First-principles data

PBEsol predicts that Ba₂LaNbO₆ (space group R3̄) (-1.6% biaxial strain in the (0001) plane) (remark: without LO-TO splitting) has a top optical phonon of 773 cm⁻¹. PET-OMAD-S (machine-learned potential) gives WC-type zirconium monosulfide (-2% biaxial strain in the (10-10) plane) (remark: without LO-TO splitting) a top optical phonon of 347 cm⁻¹. SG4 predicts that Cu₂ZnGeTe₄ (space group I4̄2m) (remark: without LO-TO splitting) has a top optical phonon of 224 cm⁻¹. PBEsol predicts that Ga₂Se₂Te (space group I4₁md) (remark: without LO-TO splitting) has a top optical phonon of 290 cm⁻¹. HSE06 predicts that LiBC₄P₄ (space group P4̄3m) (remark: without LO-TO splitting) has a top optical phonon of 1530 cm⁻¹. PBEsol gives Mg₄AuCu (space group I422) (remark: without LO-TO splitting) a top optical phonon of 264 cm⁻¹. PBEsol predicts that MgLa₂GeO₆ (space group R3̄) (+3% uniaxial strain along [11-20]) (remark: without LO-TO splitting) has a top optical phonon of 688 cm⁻¹. r2SCAN gives FeIr₂Al₃ (space group P4/mmm) (remark: without LO-TO splitting) a top optical phonon of 429 cm⁻¹. PET-MAD-S 1.6 (machine-learned potential) gives Sc₂Te (space group P6₃/mmc) (remark: without LO-TO splitting) a top optical phonon of 260 cm⁻¹. PET-MAD-S 1.6+D3(BJ) (machine-learned potential) predicts that ZrTeSe₂S₂ (space group P1̄) (remark: without LO-TO splitting) has a top optical phonon of 296 cm⁻¹. MACE-MPA-0 (machine-learned potential) gives Y3AgO6 (space group P2/m) (remark: without LO-TO splitting) a top optical phonon of 614 cm⁻¹. PET-OMAD-S (machine-learned potential) gives WV₃C₄ (space group Amm2) (on the lattice of WSi3C4) (remark: without LO-TO splitting) a top optical phonon of 736 cm⁻¹. r²SCAN+D3(BJ) gives Zr₃Sn₂S₅Se₅ (space group P3m1) (remark: without LO-TO splitting) a top optical phonon of 338 cm⁻¹. PET-MAD-S 1.6 (machine-learned potential) predicts that Cu2ZnGeTe2Se2 (space group P1) (remark: without LO-TO splitting) has a top optical phonon of 228 cm⁻¹. PBEsol gives LaRuIn5 (space group P4/mmm) (remark: without LO-TO splitting) a top optical phonon of 195 cm⁻¹. r²SCAN+D3(BJ) gives TiVS₄ (space group P2/m) (on the lattice of HfVS4) (remark: without LO-TO splitting) a top optical phonon of 350 cm⁻¹.